Crystal, Space group, System, Theory, Remark, Result
AgNi2Sn4, R-3m, -, r2SCAN, -, calculated band gap 0.0 eV
Al3B2InN6, P1, -, PBEsol, -, volume 9 Å³/atom
Br6CrCs2Li, P-3m1, 120° spin-spiral state, PBEsol, -, net moment 0.0 μB/atom
AsIn8P3Sb4, C2, -, r2SCAN, -, mean distance from the In site to its 4 nearest neighbours 2.709 Å
STe5Zr4, C2/m, -, r2SCAN, -, lattice constant a 17.54 Å; lattice constant b 3.906 Å; lattice constant c 8.013 Å; density 6.409 g/cm³; mean distance to the nearest neighbour 2.731 Å; β of the conventional cell 102.4 °
Bi3NbO7, C2221, +1.6% (010) biaxial strain, r2SCAN, -, "hole mass (harmonic mean over directions) 1.469 m_e; energy relative to the unstrained cell 4.753 meV/atom; mean in-plane stress, positive in tension 3.361 GPa"
C22H24S2, P-1, -, LDA, doubtful, mean electron mass 4.77 m_e
GeSi3Sn4, P3m1, P = 3 GPa, HSE06, -, calculated band gap 0.0 eV
S2Te4Ti3, P3m1, -, rev-vdW-DF2, -, energy of formation -1.0 eV/atom
Ga4TeSeS2, -, sheet, PBEsol, doubtful, ionization energy 5.6 eV
CrO12W3, Cm, "+3% equibiaxial strain in (001), other strain components zero", PBEsol, -, "energy relative to the unstrained cell 19.20 meV/atom; mean in-plane stress, positive in tension 7.184 GPa"
Br3RbV, P63/mmc, -, PBEsol0, -, calculated band gap 3.9 eV
Al6Si5, R-3c, -, PBEsol, -, mean electron mass 0.25 m_e
Br6Cs2Nb, C2/m, -, MACE-MPA-0 (machine-learned potential), -, energy of formation -1.5 eV/atom
IrMoScTa, F-43m, -, MS-B86bl, -, volume 16 Å³/atom
Sb2Se5, C2/m, -, rev-vdW-DF2, -, density 5.388 g/cm³; mean distance to the nearest neighbour 2.654 Å; lattice constant a 13.26 Å; lattice constant b 3.866 Å; lattice constant c 8.711 Å; β of the conventional cell 118.2 °